First-principles data

r2SCAN+rVV10 run on single Li atom on suspended pristine single-layer 1H-WSe₂, 2% biaxial tension applied, in its adsorbed configuration (remark: the spin state depends on the k-mesh) finished: m_Hirshfeld(Li) = 0.00 Bohr magnetons, total magnetisation = 1 Bohr magnetons